{"formula": "p(2×1)-O/Mo(110) (0.5 ML, threefold hollow)", "case": "surface Mo atom (bonded to O, H and 10 Mo; 1.2 Å below the adsorbate-free surface's top heavy atom; one of 2 alike) beside reacted SiH4 (split into SiH3 (on O) and H (on Mo)), coverage = 0.89/nm2", "xc": "r²SCAN+rVV10", "remark": "other products may be lower", "bond length d(Mo-O) [Å]": 2.05, "bond length d(Mo-H) [Å]": 2.13, "d_min(Mo–Mo) [Å]": 2.60, "maximum Mo–Mo bond length [Å]": 3.21}
{"formula": "Ruddlesden-Popper phase Sr3Ti2O7", "case": "(001) film at +3% biaxial strain, space group Cmc21, the ideal Ruddlesden-Popper cell's axes a ≤ b", "xc": "PBEsol on r²SCAN+rVV10 geometries", "remark": "this method missed its lab check", "optical relative permittivity parallel to a": 5.12, "high-frequency dielectric constant along b": 5.12, "ε_∞ along c": 5.16}
{"formula": "α-cristobalite SiO2(101) surface with 4.9 single silanol groups per nm²", "case": "band of the bend of OH bonded to Hf and Si (mixed with the bend of OH bonded to Si; motion of the slab's own bonds; 2 modes per cell) at the reacting site before the step Hf-O-H* + SiH3(NiPr2) → Hf-O-SiH3* + HNiPr2 (earlier: HfCl4 binds at O-H and loses Cl as HCl, then H2O replaces the grafted group's Cl with OH, releasing HCl (three times)), in-plane cell area of 1.6 nm²", "xc": "rev-vdW-DF2", "remark": "not checked against measurements", "infrared intensity I_⊥ (per cell, field perpendicular to the surface plane) [km/mol]": 15}
{"formula": "SiC (polytype 4H, P63mc) with 7.6×10²⁰ cm⁻³ of P impurities at 1.56% occupancy of the C sublattice", "case": "periodic array of neutral dopants, site beside 4 Si (hexagonal), at the undoped r2SCAN lattice, site symmetry 3m", "xc": "r2SCAN meta-GGA", "remark": "the same calculation in HSE06 missed its lab check; another form is close in energy, and other methods may prefer it", "change in optical m* on switching on spin-orbit coupling for the pristine host in the rigid-band approximation (RBA) at the same n-type carrier density [%]": 0.0}
{"formula": "gas-phase dissociative electron attachment e⁻ + HfH(NMe2) → HfH + NMe2⁻", "xc": "CCSD(T)//ωB97X-D3(BJ)", "remark": "not checked against measurements; the spin-orbit correction may lower a closed shell slightly too much", "E_th (thermochemical, 0 K) [eV]": 3.66}
{"formula": "Si–Si bond scission by HF2⁻ in water for the silicon model cluster Si(SiH3)2F–SiH3", "case": "1 M etchant, 3 more waters treated explicitly, associative channel", "xc": "PBE0-D3(BJ)/SMD//B3LYP-D4", "remark": "this method missed its lab check; the change with temperature is unreliable; B3LYP-D4 and ωB97M-V disagree, so the saddle may be misplaced", "log₁₀(k_TST/s⁻¹) per bond (80 °C, [etchant] = 1 M)": -1.6}
{"formula": "amorphous In-Ga mixed oxide with a molar In-to-Ga ratio of 2:1", "case": "O atom (bonded to 4 In; 3.37 Å from the defect) at an O vacancy holding one H (charge -1; as H on metal; the missing O was bonded to 2 In and 1 Ga; nearest metals In at 1.4 Å, In at 1.9 Å, Ga at 2.2 Å, In at 3.4 Å and In at 3.4 Å)", "xc": "r2SCAN meta-GGA", "remark": "such values missed their lab check; a learned potential made the glass; metals trap two of the electrons, and in HSE06 such forms are almost never as stable as charge +1", "¹⁷O C_Q [MHz]": 2.09, "η (EFG)": 0.66}
{"formula": "hydrogenated amorphous silicon, with 10% H (modelled as H12Si108)", "case": "reaction Si-Si + H2 → Si-H + H-Si of one molecule with one Si-Si bond, at one 2.43 Å bond picked for a low product, with the attacked Si bonded to 4 Si, and the leaving Si to 4 Si at angles of 62°, 91° and 119° to the bond", "xc": "PBE0-D3(BJ) on r²SCAN+rVV10 geometries", "remark": "a learned potential made the glass", "calculated gamma-point energy gap of the simulation cell before exposure to the molecule [eV]": 2.23, "calculated E_g(Γ) of the cell in the reactant complex [eV]": 2.21, "calculated E_g(Γ) of the product cell [eV]": 2.21}
{"formula": "single Pd atom on free-standing monolayer 1H-MoS2 with one S of the top layer substituted by O", "xc": "RPBE on r²SCAN+rVV10 geometries", "remark": "the same calculation in r2SCAN+rVV10 missed its lab check; the top is a crossing of two electronic states", "penetration transition-state energy vs. free atom [eV]": 4.25, "E_TS for penetration vs. adatom on the pristine sheet [eV]": 5.78}
{"formula": "AlH3F(ads) → AlH2F(ads) + H(ads) on Al-terminated γ-TiAl(110)", "xc": "harmonic transition-state theory on rev-vdW-DF2", "remark": "this method missed its lab check on barriers; a bond is so stretched that an adsorbate may be little more than its pieces", "log10 of the forward rate constant in s⁻¹ at 200 °C": 11.0, "log10 of the forward rate constant in s⁻¹ at 300 °C": 11.4, "log10 of the forward rate constant in s⁻¹ at 400 °C": 11.7, "log10 of the reverse rate coefficient in s⁻¹ per surface site at 300 °C, for unit coverages of the reacting species": 9.8}
{"formula": "Cl on O's site in amorphous In-Ga-Zn oxide (In:Ga:Zn = 4:1:1)", "case": "at an O site originally bonded to Ga at 2.07 Å, In at 2.18 Å, In at 2.19 Å, In at 2.20 Å, Fermi level at the conduction band minimum, against ½Cl2 and ½O2", "xc": "DD-PBE0", "remark": "a learned potential made the glass; not checked against measurements; one site in one model", "formation energy of the defect in the +1 charge state [eV]": 2.58}
{"formula": "Li2AuTl", "sg": "F-43m", "case": "at the r2SCAN equilibrium geometry", "xc": "HSE06 + Boltzmann transport with a constant mean free path", "remark": "not checked against measurements; the lattice has imaginary phonons at 295 K in one or more functionals", "transverse orbital magnetoresistance Δρ/ρ at Bλ = 100 T nm (averaged over three axes) [%]": 0.31, "transverse orbital magnetoresistance Δρ/ρ at Bλ = 1000 T nm (averaged over three axes) [%]": 16, "longitudinal orbital magnetoresistance Δρ/ρ at Bℓ = 100 T nm, averaged over three axes [%]": 0.21, "longitudinal orbital magnetoresistance Δρ/ρ at Bℓ = 1000 T nm, averaged over three axes [%]": 9.8}
{"formula": "NH2O(1−) (solvent: water)", "case": "singlet; ligand, in any protonation state: hydroxylamine", "xc": "B3LYP-D4/C-PCM with no outer waters", "bond distance d(N–H) for the H with the most positive atomic charge [Å]": 1.028, "zero-point energy correction [kJ/mol]": 69.8}
{"formula": "reaction Sc(CH3NCH2)(N(CH3)2)* → Sc(N(CH3)2)* + CH3NCH2* on Al/Sc-terminated Al3Sc(111)", "xc": "rev-vdW-DF2", "remark": "this method puts whole depositions too far uphill", "reaction energy with each species adsorbed separately [eV]": 0.20}
{"formula": "Ir(111) slab, initially bare, with S surface coverage of 1.3 atoms per square nanometre", "case": "reaction 1/2 S2(g) → S(surface), surface area of 0.76 nm² per cell", "xc": "rev-vdW-DF2//r²SCAN+rVV10", "remark": "r2SCAN+rVV10 missed its lab check", "mean ΔE_rxn from zero up to this coverage [eV]": -3.11}
{"formula": "(111)-oriented silicon with H termination (1 H per surface Si)", "case": "reaction Si-H* + SiCl4 → Si-SiCl3* + HCl (ligand exchange on a hydrogen-ended surface), in-plane supercell area of 1.15 nm²", "xc": "r²SCAN+rVV10", "remark": "not checked against measurements", "E_a (from the adsorbed state) [eV]": 2.69, "transition-state energy relative to the separated reactants [eV]": 2.42, "transition-state energy relative to the adsorbed products [eV]": 2.06, "overall barrier E_b (biggest climb from any state to a downstream state, up to and including desorption) [eV]": 2.69}
{"formula": "the aqueous equilibrium [Mn(H2O)6]²⁺ + C6H4O2²⁻ ⇌ [Mn(C6H4O2)(H2O)4] + 2 H2O", "case": "ligand, in any protonation state: catecholate", "xc": "PBE0-D3(BJ)/SMD//B3LYP-D4 with no outer waters", "remark": "the same calculation in ωB97M-V/SMD missed its lab check; the method's mean absolute error on like measurements is 8.8 log units", "log10 of the stability constant at 25 °C": 22.3}
{"formula": "a free-standing (111) film of 5 cation layers cut from polar orthorhombic (Pca21) ZrO2", "case": "polar axis c, 1×2 cell, with 1 × (OH⁻ added on the positive face and H⁺ added on the negative face) per 92 Å² cell", "xc": "one-shot HSE06 on r²SCAN+rVV10 orbitals and geometries", "remark": "this method missed its lab check; sensitive to the arrangement of H; the k-mesh can miss a band edge", "ionisation energy from the bulk band edge (polarisation's positive face) [eV]": 7.30, "IE from the bulk valence band edge (P⁻ face) [eV]": 8.04}
{"formula": "amorphous In-Ga mixed oxide with a molar In-to-Ga ratio of 1:5", "case": "Ga atom (with a share of the trapped electrons; neighbours O at 1.91, 1.92 and 1.93 Å; nearest metal Ga at 2.46 Å; 1.52 Å from the defect) at an O vacancy (charge 0; the missing O was bonded to 3 Ga; nearest metals Ga at 1.5 Å, Ga at 1.6 Å, Ga at 2.2 Å, Ga at 3.5 Å and Ga at 3.9 Å)", "xc": "r2SCAN meta-GGA", "remark": "a learned potential made the glass", "s-electron gain inside the atomic sphere vs. the same atom with no defect": 0.10}
{"formula": "bare Pnma-NiSi(010) (shortest cell edge along b)", "case": "N atom (bonded to N, and to Ni of the surface) of intact adsorbed N2, coverage = 0.89/nm2", "xc": "PBEsol ΔSCF on r²SCAN+rVV10 geometries", "remark": "its lab check passed, but had no case like this; the thin slab distorts; the surface is metastable, as it has a lower form", "Fermi-referenced N 1s XPS binding energy calibrated to a single measured peak [eV]": 400.64}
{"formula": "interstitial O near the interface of amorphous HfO2 on amorphous InGaZnO4", "case": "3.9 Å into the amorphous HfO2 from interface 1, bonded to 3 Hf + 1 O at charge +2, bonded to 3 Hf at charge -2, Fermi level at the VBM of amorphous InGaZnO4, against O2 molecules", "xc": "r2SCAN meta-GGA", "remark": "one site in one model; not converged with the cell's size; not checked against measurements", "formation energy, charge state +2 [eV]": -0.78, "formation energy, charge state 0 [eV]": 0.26, "formation energy, charge state -1 [eV]": 1.98}
{"formula": "Si-substituted Pca2₁ Hf0.5Zr0.5O2, 6.25% of cation sites", "case": "(001) thin film, in-plane biaxial strain -2%, one Hf15Zr15Si2O64 quasirandom supercell, homogeneous ferroelectric switching along the polar/spacer layer-exchange path", "xc": "HSE06 on r²SCAN+rVV10 geometries", "remark": "not checked against measurements", "switching barrier E_b [meV per formula unit]": 28.0}
{"formula": "Ga2O3 in the amorphous state", "case": "O atom (neighbours Ga at 1.86 Å (which has 4 O), Ga at 1.91 Å (4 O), Ga at 2.03 Å (5 O); 3.89 Å from the defect) at interstitial H (charge -1; as H on metal; nearest metals Ga at 1.6 Å, Ga at 1.9 Å, Ga at 2.8 Å, Ga at 2.9 Å and Ga at 2.9 Å)", "xc": "r2SCAN meta-GGA", "remark": "such values missed their lab check; a learned potential made the glass; usually not the lowest form at this charge", "¹⁷O C_Q [MHz]": 5.70, "η (EFG)": 0.62}
{"formula": "gas-phase abstraction from SiH2(CH3)2 by OH to form SiH(CH3)2 and H2O", "xc": "ωB97M-V//ωB97X-D3(BJ)", "remark": "this method missed its lab check on activation energies", "enthalpy of the doublet transition state relative to the separated reactants at 298 K [kJ/mol]": -8.4}
{"formula": "parallel H-MoTe2 bilayer switching from AbA BcB to AbA CaC stacking by interlayer sliding", "case": "vertical pressure P_z = 4 GPa, site labels in bottom-up order, uppercase anions", "xc": "DFT-LDA", "remark": "the same calculation in r2SCAN+rVV10 missed its lab check", "domain wall (DW) width (shear type, Frenkel-Kontorova estimate) [nm]": 1.91}
{"formula": "twin boundary on (20-21) in WC-type MoP", "xc": "DFT (PBEsol)", "remark": "not checked against measurements", "work of separation of the interface [J/m^2]": 3.32}
{"formula": "Co at the (10-12)[1-210] symmetric tilt grain boundary in hcp Ru", "case": "substituting for Ru 1.3 Å from the boundary plane, one solute atom per 0.69 nm²", "xc": "r2SCAN meta-GGA", "remark": "this method missed its lab check", "ΔE_seg (bulk Ru substitutional reference, negative = exothermic segregation) [eV]": -0.17}
{"formula": "bare α-Al2O3(0001)", "case": "F atom (bonded to S, and to Al of the surface) of intact adsorbed SF6, coverage 0.73 per nm²", "xc": "r²SCAN on r²SCAN+rVV10 geometries", "remark": "less sure, as electrons probably drifted into a level that the hole pulls down", "Q_Bader of F (final state, incl. core-hole charge) [e]": 0.00, "Bader electrons gained by the adsorbate upon core-hole creation (overestimates the charge transfer)": 0.16}
{"formula": "4H-SiC", "sg": "P63mc", "case": "vacant C site, 4H polytype, charge -2, on the C site with 4 Si at 1.89 Å, atom: Si with 3 C at 2.14 to 2.16 Å and 3 Si at 2.46 to 2.47 Å, 1.2 Å from the defect", "xc": "PBEsol ΔSCF on r²SCAN geometries", "remark": "such values missed their lab check; the frozen core may make Si's shifts 10 to 20% too large", "Si 2p core-level shift relative to the same site in the perfect crystal [eV]": -1.35, "Si 2p core-level binding energy shift relative to the average over Si sites in the perfect crystal [eV]": -1.32}
{"formula": "gas-phase dissociative ionization e⁻ + GeHMeCl → GeHMe⁺ + Cl + 2 e⁻", "xc": "r²SCAN-D4//ωB97X-D3(BJ)", "remark": "not checked against measurements", "E_th (thermochemical, 0 K) [eV]": 11.60}
{"formula": "gaseous RuO2Br", "case": "name: bromodioxoruthenium", "xc": "ωB97M-V//ωB97X-D3(BJ)", "anion energy change on optimisation from the neutral molecule's geometry [eV]": -0.25}
{"formula": "N occupying the oxygen site in a-In2O3", "case": "site: O, original bonds: O–In 2.09 Å, O–In 2.10 Å, O–In 2.17 Å", "xc": "r2SCAN meta-GGA", "remark": "a learned potential made the glass; not checked against measurements, and a related check on crystals missed; a single hole may be bound too weakly; one site in one model", "donor ionization energy (+/0) [eV]": 0.92, "(+/0) defect level above the top of the valence band [eV]": 0.03}